First-principles data

When a Ga atom (bonded to 4 O; 3.25 Å from the defect) at an O vacancy holding two H (charge 0; as two H on metals; the missing O was bonded to 1 In, 1 Ga and 2 Zn; nearest metals Ga at 1.8 Å, Zn at 2.0 Å, In at 2.2 Å, Zn at 2.3 Å and In at 3.6 Å) in amorphous InGaZnO4 generated with a cooling rate of 270 K/ps is calculated with r2SCAN meta-GGA (remark: such values missed their lab check; a learned potential made the glass), the ⁷¹Ga quadrupolar coupling constant C_Q is 21.5 MHz and the asymmetry parameter η of the electric field gradient tensor is 0.71.
When boron hopping between interstitial positions in bcc molybdenum (path: the lowest for long-range travel) is calculated with DFT (PBEsol), the migration energy is 1.25 eV.
We ran r²SCAN+rVV10 on polar orthorhombic (Pca21) Hf0.5Zr0.5O2 with Ce on 12.5% of the cation sites ((001)-oriented film, ε = +2% (biaxial), one Hf14Zr14Ce4O64 special quasirandom structure, monodomain, x1 along the long cell axis, x3 along P referenced to fluorite) and found that its clamped-ion e33 is 0.59 C/m², its relaxed-ion minus clamped-ion piezoelectric constant e33 is -2.93 C/m² and its clamped-ion component C33 of the elastic tensor is 403 GPa.
When CH3C(CH)N adsorbed on the Si-terminated (10-11) surface of hexagonal MoSi2 is calculated with rev-vdW-DF2, the smallest bond length between C of the adsorbate and Si of the surface is 1.86 angstrom, the smallest bond length between C of the adsorbate and Mo of the surface is 2.48 angstrom, the smallest bond length between N of the adsorbate and Si of the surface is 1.76 angstrom, the smallest bond length between N of the adsorbate and Mo of the surface is 2.17 angstrom, the max. C-H bond length (adsorbate) is 1.10 angstrom and the r_max(C–C), adsorbate-internal bonds is 1.51 angstrom.
We ran r2SCAN meta-GGA on wurtzite Al0.67Sc0.33N with Lu on 4.17% of the cation sites (stress-free, one quasi-random Al30Sc16Lu2N48 cell, uniform polarization reversal through the layered hexagonal structure) (remark: the same calculation in r2SCAN+rVV10 missed its lab check; real films switch at far lower fields) and found that its intrinsic switching field from the maximum slope of the energy path, forward is 12.8 MV/cm and its theoretical intrinsic coercivity from the steepest slope of the polarization-reversal path, backward is 13.2 MV/cm.
We ran ωB97M-V/SMD//B3LYP-D4 on the aqueous cleavage of the Si-O bond of Si(OH)3-OSiH3 (a cluster model of SiO2) by HF2⁻ (2 further explicit waters, etchant at 1 mol/L, associative path) (remark: this method missed its lab check) and found that its ΔE_elec of the product complex vs. separated reactants is -61.1 kJ/mol.
When a gold interstitial in AuAl (space group P2_1/m) (non-split, open-site interstitial, lowest E_f of those found, lattice angle β of 92°) is calculated with r²SCAN + dilute-defect thermodynamics with r²SCAN vibrations (remark: not checked against measurements), the log10 c_eq (per lattice site) at 400 °C, stoichiometric composition is -11.8, the log10 of the equilibrium defect concentration per lattice site at 400 °C with 0.2 at.% excess Al is -13.6 and the log10 of the equilibrium defect concentration per lattice site at 400 °C with 0.2 at.% excess Au is -9.4.
We ran transition-state theory on HSE06-D3(BJ)//r²SCAN+rVV10 on the reaction O-[C2H6ClSi]* + Hf(NMe2)4 → O-Hf(NMe2)3* + [C2H6ClSi]NMe2 (Hf(NMe2)4 = tetrakis(dimethylamido)hafnium) at a full inhibitor layer of dichlorodimethylsilane (bound by SiMe2Cl2 + H* → SiC2H6Cl* + HCl; 2.8 per nm²) on a-SiO2 with a surface OH coverage of 4.1 per nm² (surface cell area 1.45 nm², p = 10 Pa) (remark: not checked against measurements; an unconfirmed saddle; one patch of a glass that a learned potential made; the slab has a lower form; with estimated vibrations) and found that its decadic logarithm of the rate coefficient in s⁻¹ for reaction out of the adsorbed state at 250 °C is -18.0.
When the removal of one surface atom as Pt(g) on initially clean Pt(110) after adsorption of 2.3 Cl atoms per nm² (A = 0.87 nm² per surface cell) is calculated with r²SCAN+rVV10 (remark: not checked against measurements; an upper bound; its electronic state is in doubt; r2SCAN+rVV10's magnetism here may be an artefact), the E_removal (easiest site found, any ligands from the surface) is 6.16 eV.
When a Zn atom (bonded to 4 O; 3.11 Å from the defect) at interstitial H (charge +1; as a hydroxyl; nearest metals Zn at 2.4 Å, In at 2.8 Å, Zn at 2.8 Å, Zn at 2.8 Å and In at 2.9 Å) in amorphous InZnO_x (In/Zn = 1/5) is calculated with r2SCAN meta-GGA (remark: not checked against measurements; a learned potential made the glass; includes a lasting rearrangement of the glass; without the cell's charged background, about 0.2 eV higher per unit of positive charge; with the core hole its sign may differ), the initial-state Zn 1s core-level binding energy shift relative to the Zn average in the defect-free film is -0.17 eV and the change in the atom's initial-state Zn 1s binding energy on introducing the defect is -0.04 eV.
When a C atom (bonded to 2 H, C and Al; C-C 1.54 Å, C-Al 1.98 Å) of intact adsorbed AlEt3 on HfO2(-111) (monoclinic, hydroxylated, 2.3 terminal OH nm⁻² + 2.3 bridging OH nm⁻²) (areal coverage of 0.76 per square nanometer) is calculated with HSE06 ΔSCF on r²SCAN+rVV10 geometries (remark: its lab check passed, but had no case like this; a bond of the surface opens), the E_B(C 1s) (adsorbate-free surface E_vac = 0, calibrated to one experimental line) is 288.04 eV.
When O on As's site in CuAu-I ordered InGaAs2 (space group P-4m2) (In and Ga in alternate (001) planes (the real alloy is mostly random), charge +1, atom: In with 1 O at 2.22 Å and 3 As at 2.62 to 2.68 Å, 2.2 Å from the defect) is calculated with r²SCAN ΔSCF (remark: such values missed their lab check, which had only other elements; one k-point can split like atoms by about 0.3 eV), the In 3d XPS chemical shift relative to the defect-free host is 0.53 eV, the In 3d initial-state CLS vs. defect-free bulk is 0.39 eV and the final-state relaxation contribution to the In 3d BE shift from the perfect-lattice value is 0.14 eV.
When HCl adsorbed on Rh(111) is calculated with rev-vdW-DF2, the zero-point energy change on adsorption (ΔZPE) is 0.02 eV, the net charge of the adsorbed species by Bader analysis is 0.06 e, the Δφ on adsorption at 1.01 nm² per adsorbate is -0.41 eV and the ω_max of the adsorbate (harmonic) is 2612 cm^-1.
We ran r2SCAN meta-GGA on the C recoil in carborundum (space group F-43m) (27.1 eV PKA bonded to 4 Si, 184-atom supercell, 0 K, recoil along [0.75 0.4 1], 54° from the direction to a bonded neighbor, impact parameter 1.0 Å relative to the C atom 2.9 Å ahead, single trajectory) (remark: not checked against measurements; run without spin, though a magnetic state lies lower) and found that its stored energy of the relaxed damage is 11.53 eV.
When polar orthorhombic (Pca21) ZrO2 with uncompensated vacancies on 3.12% of the O sites ((001) film at 0% biaxial strain, Zr32O62 cell, single domain, axis 1 the long one and 3 along the polarization as counted from fluorite) is calculated with DFT (PBEsol) (remark: not checked against measurements), the substrate-clamped piezoelectric constant d33,f in the out-of-plane direction is -5.93 pm/V.
When the band of the antisymmetric B-H stretch of BH2 bonded to Ge and Si (one mode per cell) at the reacting site after the step B2H6(g) → BH3* + BH3(g) (at the two atoms of one dimer (bare Si and bare Ge)) on Si(001)-2×1 with all other surface sites capped by H (A_cell = 2.4 nm²) is calculated with DFT (PBEsol) (remark: not checked against measurements; the product may have lower forms; rough, from few k-points), the infrared intensity per cell, sum of the two in-plane polarizations is 31 km/mol.
We ran r²SCAN+rVV10 on a 6-atom nickel nucleus on clean TiN(111) (Ti-terminated) (adsorbed without reacting with the surface) (remark: this method missed its lab check; the slab's magnetism may be an artefact) and found that its energy of the heaped or upright form less the flat-lying form is 1.87 eV.
When copper at the gallium position in β-gallium sesquioxide (space group C2/m) (charge 0, spin 1, on the Ga site with 6 O at a mean 2.00 Å, about Cs symmetry, nucleus: Ga with 6 O at 1.94 to 2.08 Å, 3.04 Å from the atom with the most spin, mean of 2 alike) is calculated with PBEsol on HSE06 geometries, the nuclear quadrupole coupling constant (NQCC) of gallium-69 is 10.5 MHz and the N↑ − N↓ in the atom's Voronoi cell is 0.001 electrons.
We ran r2SCAN meta-GGA on wurtzite GaN with 25% Sc on the cation sublattice ((0001) film, ε_xx = ε_yy = +1%, single SQS cell (Ga36Sc12N48)) (remark: not checked against measurements) and found that its v_L along c at constant D is 7.20 km s⁻¹.
We ran r2SCAN meta-GGA on the Σ3 (110)/(114)[1-10] asymmetric tilt grain boundary in rock-salt TaC and found that its minimum C-C internuclear distance is 1.54 angstrom, its closest C-Ta approach is 2.06 angstrom and its minimum Ta-Ta internuclear distance is 2.60 angstrom.
When the reactant complex (RC) for the ligand-exchange reaction TaF5 + SiH2Cl2 → TaHF4 + SiHCl2F in the gas phase (total electron spin 0) is calculated with ωB97X-D3(BJ), the d(Si–F) for the bond formed by the reaction is 2.79 angstrom and the Mayer bond index of the Si-F bond that the reaction creates is 0.04.
We ran transition-state theory on HSE06-D3(BJ)//r²SCAN+rVV10 (no better than guessing on published processes) on the initial uptake of AsH3 with no inhibitor on bare Si(100), with buckled dimers (p(2×2)) versus amorphous Si2N2O with 1.7 NH2, 3.4 OH and 3.4 NH per nm² (under 10 Pa of precursor) (remark: r2SCAN+rVV10 missed its lab check on sticking probabilities; first steps on ideal surfaces, not a film's selectivity; one patch of a glass that a learned potential made; the limits are for a further step that takes 1 s or no time; the slab has a lower form; this approach missed its lab check on selectivity) and found that its lower limit of the log10 uptake rate ratio (bare Si/Si2N2O) at 500 °C is 12.4, its lower limit of the log10 uptake rate ratio (bare Si/Si2N2O) at 600 °C is 9.6, its upper limit of the log10 uptake rate ratio, bare Si vs. Si2N2O, at 500 °C is 14.6 and its upper limit of the log10 uptake rate ratio, bare Si vs. Si2N2O, at 600 °C is 14.5.
When a free-standing (111) film of 5 cation layers cut from monoclinic (P21/c) Hf0.5Zr0.5O2 (Hf and Zr in alternate planes, with 1 HF taken up on each face per 49 Å² cell) is calculated with r²SCAN+rVV10 (remark: not checked against measurements), the surface stress f_xx (x along the 7.29 Å cell edge, tensile > 0) is 4.24 N/m, the in-plane surface stress normal to the 7.29 Å lattice vector (positive = tensile) is 1.20 N/m and the absolute value of the shear surface stress τ_xy with x parallel to the 7.29 Å lattice vector is 0.85 N/m.
When the reaction N-H* + SiCl4 → N-SiCl3* + HCl on amorphous Si2N2O with 1.7 NH2, 3.4 OH and 3.4 NH per nm² (1.18 nm² cell) is calculated with r²SCAN+rVV10 (remark: not checked against measurements; its edge-sharing tetrahedra may be unusually reactive; one patch of a glass that a learned potential made; the slab has a lower form), the reaction energy between isolated reactants and isolated products is -0.10 eV.
When the reaction Ru(CO)2* → Ru(CO)* + CO* on Al-terminated RuAl(100) is calculated with harmonic transition-state theory on optB88-vdW//rev-vdW-DF2 (remark: the same calculation in rev-vdW-DF2 missed its lab check on barriers), the base-10 logarithm of the forward reaction rate constant in s⁻¹ at 200 °C is -8.6, the base-10 logarithm of the forward reaction rate constant in s⁻¹ at 300 °C is -5.0, the base-10 logarithm of the forward reaction rate constant in s⁻¹ at 400 °C is -2.4 and the 300 °C reverse rate constant per site at unit coverages, log10(k/s⁻¹) is 6.3.
When the reaction CoCp(CO)2 → C7H4CoO2* + H* (by C-H scission; CoCp(CO)2 = dicarbonyl(cyclopentadienyl)cobalt) on bare W(110) (1.13 nm² cell, gas at 10 Pa) is calculated with transition-state theory on rev-vdW-DF2//r²SCAN+rVV10 (remark: this method missed its lab check on sticking probabilities; assumes that the H is carried off; the adsorbed molecule has a nearly broken bond; with estimated vibrations), the log10 of the net rate per site in s⁻¹ at 150 °C, ignoring competing reactions is 0.9, the log10 of the net rate per site in s⁻¹ at 250 °C, ignoring competing reactions is 3.3, the log10 of the net rate per site in s⁻¹ at 350 °C, ignoring competing reactions is 4.1 and the log10 of the net rate per site in s⁻¹ at 450 °C, ignoring competing reactions is 4.2.
When the gas-phase dissociative electron attachment e⁻ + GeMe3(OSiMe3) → GeMe3⁻ + OSiMe3 is calculated with B2GP-PLYP-D3(BJ)//ωB97X-D3(BJ) (remark: not checked against measurements), the thermochemical threshold E_th(0 K) is 3.75 eV.
We ran r²SCAN ΔSCF on r²SCAN+rVV10 geometries on a C atom (bonded to 3 H and C; one of 8 alike) of intact adsorbed Hf(OiPr)4 on surface-hydroxylated (0001) α-Al2O3 (areal density of bridging OH = 15.3 nm⁻²) (areal coverage of 0.73 per square nanometer) (remark: its lab check passed, but had no case like this) and found that its E_B(C 1s) (adsorbate-free surface E_vac = 0, calibrated to one experimental line) is 289.33 eV.
When the gas-phase reaction [Sr(NMe2)2]2 → 2 Sr(NMe2)2 is calculated with a collision-limit estimate on r²SCAN-D4//PBE0-D3(BJ) (remark: not checked against measurements), the upper limit of log10 k∞ (k∞ in s⁻¹) at 200 °C is -8.7, the upper limit of log10 k∞ (k∞ in s⁻¹) at 300 °C is -3.9 and the upper limit of log10 k∞ (k∞ in s⁻¹) at 400 °C is -0.5.
When slip by 1/2[1-10] on (111) in BAs (space group F-43m) (in the shuffle set, with 2×10²⁰ free holes per cm³) is calculated with PBEsol on r²SCAN geometries (remark: not checked against measurements), the unstable stacking fault energy γ_usf with in-plane relaxation also allowed is 2716 mJ/m².
We ran r2SCAN meta-GGA on the palladium–vacancy pair in face-centered cubic metallic silver (at the energy minimum of the migration path) (remark: a rival form or path lies close; the same calculation in PBEsol missed its lab check) and found that its relaxation volume is -8.6 Å^3.
We ran r²SCAN + spin-orbit coupling + Boltzmann transport with a constant mean free path on NiAs-type nickel bismuthide (r2SCAN-optimized geometry) (remark: not checked against measurements) and found that its [ρ(B) − ρ(0)]/ρ(0) (orbital, B ⊥ J, mean of three axes, Bλ = 100 T nm) is 1.0 %, its [ρ(B) − ρ(0)]/ρ(0) (orbital, B ⊥ J, mean of three axes, Bλ = 1000 T nm) is 34 %, its longitudinal orbital magnetoresistance Δρ/ρ at Bℓ = 100 T nm, averaged over three axes is 0.34 % and its longitudinal orbital magnetoresistance Δρ/ρ at Bℓ = 1000 T nm, averaged over three axes is 11 %.